Calculated properties

indium phosphide (InP), Ni hopping between interstitial positions, path: the lowest for long-range travel, charge 0; HSE06 hybrid DFT (remark: the same calculation in r2SCAN missed its lab check); migration volume ΔV_m = ∂E_m/∂P: -1.1 Å^3; strain derivative of the migration barrier for biaxial strain in the (001) plane (tensile positive): 4 meV/%; minimum strain derivative of the migration barrier over orientations, uniaxial stress along [110] (tensile strain positive): -23 meV/%; (∂E_m/∂ε)_max over orientations, uniaxial stress along [110], tension positive: 28 meV/%
diamond-cubic Ge in Fd-3m, Ga on Ge's site next to a vacancy of Ge, at the measured lattice, charge 0, spin 1/2, about Cs symmetry, nucleus: Ge with 3 Ge at 2.48 to 2.53 Å, 3.58 Å from the atom with the most spin, mean of 2 alike; r²SCAN on HSE06 geometries (remark: sensitive to the k-mesh); site spin magnetisation (Voronoi-cell integration): 0.043 electrons
monoclinic ZrO2 in P21/c, Cl on O's site next to interstitial F, charge -1, spin 1/2, on the O site with 3 Zr at a mean 2.09 Å, about C1 symmetry, nucleus: F with 3 Zr at 2.14 to 2.56 Å and 1 O at 2.29 Å, part of the defect, 3.37 Å from the atom with the most spin; HSE06 hybrid DFT (remark: in a test radical the isotropic part was over 25% off the all-electron value); smallest-magnitude ¹⁹F HFC tensor principal component: 13.1 MHz; ¹⁹F hyperfine A-tensor eigenvalue with the second-largest absolute value: 13.7 MHz; largest-magnitude principal value of the ¹⁹F hyperfine tensor: 29.6 MHz; core-polarization contribution to the isotropic ¹⁹F hyperfine constant: -2.30 MHz
amorphous In-Ga-Zn-O (In:Ga:Zn = 1:3:6), O atom (bonded to 2 Ga and 1 Zn; to 2 Ga and 2 Zn without the defect; 2.41 Å from the defect) at an O vacancy holding one H (charge -1; as H on metal; the missing O was bonded to 1 Ga and 3 Zn; nearest metals Zn at 1.9 Å, Zn at 2.0 Å, Ga at 2.1 Å, Zn at 2.7 Å and Ga at 2.8 Å); r2SCAN meta-GGA (remark: such values missed their lab check; a learned potential made the glass; metals trap two of the electrons, and in HSE06 such forms are almost never as stable as charge +1); ¹⁷O C_Q: -3.58 MHz; η_Q: 0.86
OsAl in Pm-3m, cubic, vacancy-mediated migration of La, starting from La on Os's site and a vacancy of Os, whose lowest pair has La moved to Al's site; r2SCAN meta-GGA (remark: not checked against measurements; an upper bound; activation energies built on it missed their lab check); activation energy for migration in three dimensions: 3.03 eV; E_saddle,max (solute hops) − E_min (solute–vacancy pair): 1.00 eV
gallium nitride (GaN), Sc_Ga-N_i pair, charge +2, spin 1/2, about Cs symmetry, nucleus: Sc with 6 N at 2.02 to 2.40 Å, part of the defect, 2.36 Å from the atom with the most spin; HSE06 hybrid DFT (remark: transition-metal guests' couplings missed their lab check); weakest principal component of the scandium-45 hyperfine interaction: -12.6 MHz; principal ⁴⁵Sc hyperfine coupling constant (second largest in magnitude): -15.7 MHz; principal ⁴⁵Sc hyperfine coupling constant (largest in magnitude): -17.7 MHz; ⁴⁵Sc hyperfine A_iso (core-polarization term): -2.00 MHz
bare Mo(110), C atom (bonded to 3 H and Si; one of 3 alike) of intact adsorbed SiMe3(OH), coverage 0.89 per nm²; PBEsol ΔSCF on r²SCAN+rVV10 geometries (remark: not checked against measurements); core-level C 1s binding-energy shift (relative to C bonded to 3 H and Si in gaseous SiMe3(OH), after adding the adsorbate-free surface's work function): -0.83 eV
SiO2/GaN stack with interfaces on the polar GaN faces, Si atom (bonded to 3 O at 1.63 to 1.65 Å and 1 Si at 2.36 Å; 1.5 Å from the defect's centre; 4.3 Å into the amorphous SiO2 from the interface at the N face (000-1) of GaN) at an O vacancy (charge 0; 4.1 Å into the amorphous SiO2 from the interface at the N face (000-1) of GaN) in a stack; r²SCAN ΔSCF on HSE06 geometries (remark: atoms' shifts narrowly missed their lab check; one small model of the interface; the frozen core made Si's shifts 12% too large in test molecules); XPS binding-energy shift of Si 2p from the same atom's defect-free value: -0.77 eV
ZrSiO4 in I41/amd, P on Si's site next to a vacancy of Zr, charge 0, spin 1/2, about C1 symmetry, nucleus: Zr with 8 O at 2.12 to 2.28 Å, 4.22 Å from the atom with the most spin; r²SCAN on HSE06 geometries (remark: this charge is never the stable one; the isotropic part is numerically unsure by about 3 MHz; the isotropic part lacks core polarization; in a test radical the isotropic part was over 25% off the all-electron value); isotropic hyperfine parameter a for zirconium-91: 0.69 MHz
aluminum nitride (AlN), Be_Al-Zn_Al pair, charge -1, spin 1/2, about Cs symmetry, nucleus: N with 3 Al at 1.85 to 1.86 Å and 1 Zn at 1.96 Å, 3.32 Å from the atom with the most spin; HSE06 hybrid DFT; ¹⁴N HFC principal value A_ii (lowest in magnitude): -0.64 MHz; intermediate-magnitude principal value of the ¹⁴N hyperfine tensor: -0.66 MHz; ¹⁴N HFC tensor principal value of greatest magnitude: 5.20 MHz; core-polarization contribution to the ¹⁴N isotropic hyperfine coupling constant: -1.82 MHz
Ir(CH2CHCH2)(CO)3 adsorbed on the Ir(100) surface; detailed balance with unit sticking on RPBE//rev-vdW-DF2 (remark: the same calculation in rev-vdW-DF2 missed its lab check on binding energies); log10 of the rate constant for desorption in s⁻¹ at 200 °C: -11.7; log10 of the rate constant for desorption in s⁻¹ at 300 °C: -6.2; log10 of the rate constant for desorption in s⁻¹ at 400 °C: -2.4
amorphous In-Ga-Zn oxide (In:Ga:Zn = 1:1:4), O atom (bonded to 4 Zn; 2.78 Å from the defect) at an O vacancy holding one H (charge -1; as H on metal; the missing O was bonded to 1 In, 1 Ga and 2 Zn; nearest metals Ga at 1.9 Å, Zn at 2.1 Å, In at 2.4 Å, Zn at 2.6 Å and In at 3.3 Å); r2SCAN meta-GGA (remark: such values missed their lab check; a learned potential made the glass; it may ionize in a larger cell; metals trap two of the electrons, and in HSE06 such forms are almost never as stable as charge +1); ¹⁷O C_Q: 2.89 MHz; η_Q: 0.30
a free-standing (001) film of 6 cation layers cut from antipolar orthorhombic (Pbca) ZrO2, indexed on a 10.1 × 5.3 × 5.1 Å cell, bare, doped with 1 Ge for Zr per 53 Å² cell, dopants in the second cation layer; PBEsol on r²SCAN+rVV10 geometries (remark: not checked against measurements); reaction energy for Ge doping that consumes rutile GeO2 and yields monoclinic ZrO2: 0.325 eV per Ge; change in vacuum-level offset upon doping (face nearer the dopants minus far face): 0.88 eV
HfZrO4 in Pc, La on Hf's site next to Ta on Hf's site, an ordered alloy, in its lowest form at each charge; HSE06 hybrid DFT (remark: not checked against measurements); (0/−) CTL above the VBM: 4.85 eV; ∂(ε(0/-1) − E_VBM)/∂P: 14 meV/GPa; d(E_C − E_T)/dp, 0/-1 level: -3 meV/GPa
CH2CH2NH2* → CHCH2NH2* + H* on Co/Si-terminated CoSi2(110); rev-vdW-DF2 (remark: this method missed its lab check); activation energy from the adsorbed reactant: 0.85 eV
In3AlAs4 in P-43m, cubic, point defect Ag_i, an ordered alloy; HSE06 + a hydrogenic model with r²SCAN's band mass (remark: a lower state may be missing; spin-orbit coupling matters here, and is left out; less sure for a partly filled d or f shell; this method missed its lab check); (+/0) CTL above the VBM: 1.04 eV; (+/0) CTL below the CBM: 0.00 eV
polar Pca2₁ phase of Hf0.5Zr0.5O2 with 3.12 cat.% Sr and 6.25 cat.% Ta, stress-free, one quasi-random Zr15Hf14Ta2SrO64 cell, uniform polarization reversal through the tetragonal structure; r2SCAN meta-GGA (remark: not checked against measurements); barrier height for polarization switching: 50.8 meV per formula unit; energy offset of the reversed-polarization state from the starting state, without dopant migration: -6.3 meV per formula unit; half of the polarisation reversal 2P_s along the c-axis: 51.7 μC cm⁻²
otherwise bare GaAs(111)A-(2 × 2) surface, reaction C(CH3)3* → H* + CH2C(CH3)2(g) (β-hydride elimination; the group's β H atom goes to a surface As atom that is bonded to its site) at two bonded surface atoms (Ga-C(CH3)3 and bare As), 1.66 nm² cell; RPBE//r²SCAN+rVV10 (remark: not checked against measurements); ΔE‡: 2.17 eV; energy barrier of the reverse surface reaction, from adsorbed products: 0.46 eV
peroxyacetic acid/HF oxidation of the Si-Si bond in the silicon cluster model SiH(SiH3)F-SiH3, in water, 3 further explicit waters, etchant at 1 mol/L, its parts already together, multistep oxidation; ωB97M-V/C-PCM//B3LYP-D4 (remark: this method missed its lab check); Gibbs free energy barrier at 25 °C (largest rise from the reactants or any preceding minimum): 92.4 kJ/mol; log10 of the Eyring rate constant per bond (s⁻¹) at 25 °C and 1 M preassociated etchant: -3.4
α-alumina in R-3c, rhombohedral, C_O-La_Al pair, charge -1, spin 1/2, about C1 symmetry, nucleus: O with 4 Al at 1.84 to 2.04 Å, 2.68 Å from the atom with the most spin; DD-PBE0 on HSE06 geometries; isotropic hyperfine interaction with the oxygen-17 nucleus: -23.1 MHz; ¹⁷O dipolar hyperfine coupling T (A∥ = a_iso + 2T): -5.75 MHz; ¹⁷O NQCC: 2.84 MHz; site spin magnetisation (Voronoi-cell integration): 0.037 electrons
clean W(110), C atom (bonded to H, 2 C and Ru; one of 2 alike) of intact adsorbed tricarbonyl(1,3-cyclohexadiene)ruthenium, coverage 0.88 per nm²; RPBE ΔSCF on r²SCAN+rVV10 geometries (remark: not checked against measurements; partly dissociated, with a bond stretched by over 18%); core-level C 1s binding-energy shift (relative to C bonded to H, 2 C and Ru in gaseous Ru(chd)(CO)3, a mean over 2 such atoms, after adding the adsorbate-free surface's work function): -1.56 eV
an O vacancy near the interface of amorphous Al2O3 on SnO(001), 1.7 Å into the amorphous Al2O3 from interface 1, total charge 0, reaction: the O vacancy + H2 → 2 H on its cations; HSE06+D3(BJ) (remark: one path at one site in one model; not checked against measurements); forward activation energy: 0.89 eV; reverse reaction barrier: 1.64 eV; reaction energy: -0.75 eV
IGZO (InGaZnO4) in P2/m, monoclinic, Mg_Zn-V_Zn pair, with its cations ordered, net spin 1 μB at charge -1 and 0 μB at charge -2; HISS (remark: one charge is never the lowest (negative U); this method missed its lab check); (−/2−) CTL above the VBM: 1.70 eV; (−/2−) CTL below the CBM: 2.34 eV
C40 TaSi2(0001) / 4 atomic planes of hcp Ru(0001) / C40 TaSi2(0001) junction, listed from the bottom up, matched at 1:3:1 surface cells, strained by up to 1.3%, close-packed rows parallel; DFT (PBEsol) (remark: the same calculation in r2SCAN missed its lab check; an idealized interface; a layer is distorted or partly rebuilt; a lower structure may exist); work of adhesion (between the lower TaSi2 and the Ru): 5.40 J/m²